Computed values

We ran r2SCAN-D4//ωB97X-D3(BJ) on gaseous RhCl2Br⁻ (quartet, anion of: bromodichlororhodium) (remark: a ground state's spin is unsure) and found that its change in electronic energy from quartet to doublet is 0.06 eV.

When gaseous W(NtBu)(NMe2) (name: (tert-butylimido)(dimethylamido)tungsten) is calculated with r2SCAN-D4//ωB97X-D3(BJ) (remark: the doublet is spin-contaminated, so the true gap may differ much; a ground state's spin is unsure), the change in electronic energy from quartet to doublet is 0.14 eV.

When gaseous Rh(iPr-amd)⁻ (quartet, anion of: (N,N'-diisopropylacetamidinato)rhodium) is calculated with ωB97M-V//ωB97X-D3(BJ) (remark: the doublet is spin-contaminated, so the true gap may differ much; a ground state's spin is unsure), the change in electronic energy from quartet to doublet is -0.05 eV.

We ran ωB97M-V//ωB97X-D3(BJ) on gaseous RhCp(thf)⁻ (quartet, in loosely held pieces, anion of: (cyclopentadienyl)(tetrahydrofuran)rhodium) (remark: a ground state's spin is unsure) and found that its change in electronic energy from quartet to doublet is 0.08 eV.